Simulation summary

Within r2SCAN meta-GGA, a neutral oxygen monovacancy (V_O) (site 1 of 6) in Ti3WO8 (Pmm2, No. 25) (24-atom supercell, referenced to the pure elements) is found to have an E_f of 3.56 eV.
Within r²SCAN+rVV10, a neutral Se-on-S antisite (site 1 of 3) in NbW3S6Se2 (P-6m2) (36-atom cell, from the pure elements) is found to have an E_f of 0.51 eV.
Within r2SCAN meta-GGA, a neutral copper monovacancy (V_Cu) (next to 12 Cu) in Cu5Ru (C2/m, No. 12) (supercell of 30 atoms, under ruthenium-rich conditions) is found to have an E_f of 1.20 eV.
Within HSE06 hybrid DFT, a neutral uranium monovacancy (V_U) in WU2 (I4/mmm, No. 139) (supercell of 27 atoms, under tungsten-rich conditions) (remark: doubtful: it includes the strain energy of another functional's geometry) is found to have an E_f of 2.62 eV.
A neutral bismuth monovacancy (V_Bi) in BiTi3 (C2, No. 5) (supercell of 32 atoms, under titanium-rich conditions) was studied in HSE06 hybrid DFT (remark: doubtful: it includes the strain energy of another functional's geometry), where its E_f equals 2.30 eV.
Neutral lithium at an interstitial site (Li_i) in HfSiC2 (P-4m2, No. 115) (32-atom supercell, referenced to the pure elements) was studied in DFT (PBEsol) (remark: doubtful), where its E_f equals -0.25 eV.
Within DFT-LDA, neutral antisite vanadium on the molybdenum sublattice in Mn4MoV (F-43m, No. 216) (24-atom supercell, referenced to the pure elements) (remark: doubtful: it includes the strain energy of another functional's geometry) is found to have an E_f of 0.00 eV.
Within HSE06 hybrid DFT, neutral helium at an interstitial site (He_i) in Sn2In3RhLa3 (P31m, No. 157) (27-atom supercell, referenced to the pure elements) (remark: doubtful: it includes the strain energy of another functional's geometry) is found to have an E_f of 1.56 eV.
Within AM05, neutral antisite gold on the zinc sublattice (Au_Zn) in ZnAu3Ba4 (Pmm2, No. 25) (32-atom supercell, referenced to the pure elements) (remark: doubtful: it includes the strain energy of another functional's geometry) is found to have an E_f of -1.05 eV.
Within r²SCAN+SOC, a neutral zirconium monovacancy (V_Zr) (next to 6 N) in Zr8Ge2C3N3 (P-3m1, No. 164) (48-atom supercell, referenced to the pure elements) is found to have an E_f of 3.21 eV.
Within DFT (PBEsol), a neutral Zr-on-Pd antisite (site 5 of 5) in ZrPd14Au (P4/mmm) (32-atom cell, from the pure elements) is found to have an E_f of -2.89 eV.
A neutral Zn vacancy in W2Rh3Zn (P4/mmm) (24-atom cell, from the pure elements) was studied in r²SCAN+SOC (remark: doubtful: it includes the strain energy of another functional's geometry), where its E_f equals 2.43 eV.
A neutral silicon monovacancy (V_Si) (site 1 of 7) in Sn3Si7 (Imm2, No. 44) (supercell of 30 atoms, under tin-rich conditions) was studied in HSE06 hybrid DFT (remark: doubtful: it includes the strain energy of another functional's geometry), where its E_f equals 3.91 eV.
Within r2SCAN meta-GGA, neutral antisite tin on the platinum sublattice (Sn_Pt) (site 2 of 3) in Sn3Pt4MgCa2 (P-4m2, No. 115) (30-atom supercell, referenced to the pure elements) is found to have an E_f of 1.40 eV.
A neutral nickel monovacancy (V_Ni) (next to 1 Co, 7 Cu and 4 Ni) in Cu5Ni2Co (Pm, No. 6) (32-atom supercell, referenced to the pure elements) was studied in HSE06 hybrid DFT (remark: doubtful: it includes the strain energy of another functional's geometry), where its E_f equals 1.23 eV.
A neutral Sb vacancy (site 1 of 3) in In5SnSb3Te (P1) (30-atom cell, from the pure elements) was studied in DFT (PBEsol), where its E_f equals 2.05 eV.
Within r2SCAN meta-GGA, a neutral tantalum monovacancy (V_Ta) in TaHfC2 (R-3m, No. 166) (28-atom supercell, referenced to the pure elements) is found to have an E_f of 6.04 eV.
A neutral native nitrogen interstitial (N_i) in Ac2NOCl (P3m1, No. 156) (30-atom supercell, referenced to the pure elements) was studied in HSE06 hybrid DFT (remark: doubtful: it includes the strain energy of another functional's geometry), where its E_f equals 1.82 eV.
A neutral yttrium monovacancy (V_Y) (14-fold site) in Rh5Y4Mg (P4/mmm, No. 123) (40-atom supercell, referenced to the pure elements) was studied in HSE06 hybrid DFT (remark: doubtful: it includes the strain energy of another functional's geometry), where its E_f equals 4.19 eV.
A neutral Au-on-Sc antisite in Mg3Sc2Au2Zn (P-4m2) (32-atom cell, from the pure elements) was studied in HSE06 hybrid DFT (remark: doubtful: it includes the strain energy of another functional's geometry), where its E_f equals 0.77 eV.
Within MACE-MPA-0 (machine-learned potential), a neutral Se vacancy (site 2 of 2) in Na2Al2SSe3 (C2) (48-atom cell, from the pure elements) is found to have an E_f of 2.90 eV.
A neutral rubidium monovacancy (V_Rb) (8-fold site) in Rb2As3 (Fmmm, No. 69) (supercell of 30 atoms, under rubidium-rich conditions) was studied in DFT (PBEsol), where its E_f equals 1.80 eV.
A neutral molybdenum monovacancy (V_Mo) in Ga5MoHf2 (I4/mmm, No. 139) (32-atom supercell, referenced to the pure elements) was studied in PET-MAD-S 1.6 (machine-learned potential), where its E_f equals -0.04 eV.
Within DFT (PBEsol), a neutral carbon monovacancy (v_C) (site 3 of 5) in Ta2WV2C5 (R3m, No. 160) (40-atom supercell, referenced to the pure elements) (remark: doubtful: the cells may differ in a second way, such as a distortion that only some of them made, so their differences needn't come from the stated change) is found to have an E_f of 0.15 eV.
A neutral Mg-on-Pd antisite (site 3 of 4) in Mg2FePd9 (P4/mmm) (48-atom cell, from the pure elements) was studied in BEEF-vdW (remark: doubtful: it includes the strain energy of another functional's geometry), where its E_f equals -0.82 eV.
A neutral niobium monovacancy (V_Nb) (next to 3 S and 3 Se) in Sn2Nb2S7Se (P3m1, No. 156) (36-atom supercell, referenced to the pure elements) was studied in r2SCAN meta-GGA (remark: doubtful: it includes the strain energy of another functional's geometry), where its E_f equals 4.34 eV.
Within MACE-MPA-0 (machine-learned potential), neutral antisite tellurium on the platinum sublattice (Te_Pt) (next to 3 S and 3 Se) in Pt3S2Se2Te2 (P3m1, No. 156) (36-atom supercell, referenced to the pure elements) (remark: doubtful: it includes the strain energy of another functional's geometry) is found to have an E_f of 1.85 eV.
Within DFT (PBEsol), neutral antisite hafnium on the bismuth sublattice (Hf_Bi) in HfBiCuS4 (Imma, No. 74) (28-atom supercell, referenced to the pure elements) is found to have an E_f of -3.42 eV.
Within r2SCAN meta-GGA, a neutral Zr vacancy in ZrTiPd (P4/mmm) (54-atom cell, from the pure elements) is found to have an E_f of 3.26 eV.
A neutral native magnesium interstitial (Mg_i) in ZnMgRb2F6 (P4/mmm, No. 123) (30-atom supercell, referenced to the pure elements) was studied in DFT (PBEsol), where its E_f equals 1.42 eV.
A neutral Al-on-Ga antisite (5-fold site) in Ba2AuGa3Al4 (P-4m2) (30-atom cell, from the pure elements) was studied in DFT (PBEsol), where its E_f equals 0.44 eV.
Within HSE06 hybrid DFT, neutral antisite yttrium on the calcium sublattice (Y_Ca) in Au3YCa2 (Cmmm, No. 65) (24-atom supercell, referenced to the pure elements) (remark: doubtful: it includes the strain energy of another functional's geometry) is found to have an E_f of -0.43 eV.